{"formula": "AgCa5O6", "sg": "C2/m", "xc": "r²SCAN", "mean Bader effective charge Q_B of Ag [e]": 0.78, "mean Bader effective charge Q_B of Ca [e]": 1.53, "mean Bader effective charge Q_B of O [e]": -1.41}
{"formula": "BiAg7Se6", "sg": "R3", "xc": "r²SCAN", "ħω_p [eV]": 1.58, "v_F,rms [×10⁵ m/s]": 1.86, "product of resistivity and mean free path [×10⁻¹⁶ Ω m²]": 39.4, "lowest plasma frequency ω_p [eV]": 1.27, "ω_p,max [eV]": 1.72, "resistivity–mean free path product along the best axis [×10⁻¹⁶ Ω m²]": 34.5}
{"formula": "W3Te4", "sg": "R-3", "xc": "r2SCAN+rVV10", "reflectivity at 450 nm [%]": 35, "reflectivity at 550 nm [%]": 39, "reflectivity at 633 nm [%]": 39, "reflectivity at 650 nm [%]": 38}
{"formula": "La4RhPTe2", "sg": "P2/m", "xc": "r2SCAN+rVV10", "⟨ε_2^inter⟩ (800–2500 nm)": 8.0}
{"formula": "ZrYBa2O6", "sg": "Fm-3m", "xc": "r²SCAN", "absorptive part of the interband relative permittivity at 3 eV": 0.06, "absorptive part of the interband relative permittivity at 5 eV": 0.15}
{"formula": "Cu2Y5Sb", "sg": "I4/mcm", "xc": "r²SCAN", "11 component of the elastic stiffness tensor in Voigt notation [GPa]": 96.0, "12 component of the elastic stiffness tensor in Voigt notation [GPa]": 46.2, "13 component of the elastic stiffness tensor in Voigt notation [GPa]": 50.4, "33 component of the elastic stiffness tensor in Voigt notation [GPa]": 89.6, "44 component of the elastic stiffness tensor in Voigt notation [GPa]": 38.0, "66 component of the elastic stiffness tensor in Voigt notation [GPa]": 13.0}
{"formula": "PtY6As2Se3", "sg": "C2/m", "xc": "r²SCAN", "shortest Y–Pt bond length [Å]": 2.81, "shortest Y–As bond length [Å]": 2.84, "shortest Y–Se bond length [Å]": 2.92}
{"formula": "ZnSrNa2Sb2", "sg": "Pmc21", "xc": "r2SCAN+rVV10", "cell volume per atom [Å3/atom]": 27.5}
{"formula": "InLiSeS", "sg": "I212121", "xc": "HSE", "computed energy gap [eV]": 2.91}
{"formula": "NbGa4O8", "sg": "C2/m", "xc": "r²SCAN", "mean local plus induced spin moment per Nb atom [μB]": 0.40}
{"formula": "RuLi2NaF6", "sg": "R3", "xc": "r²SCAN", "E_hull [meV per atom]": 58, "cohesive energy per atom [eV/atom]": 4.19, "density [g/cm³]": 3.70}
{"formula": "Bi4Po3Se3", "sg": "Cm", "xc": "r2SCAN+rVV10", "computed energy gap [eV]": 0.23}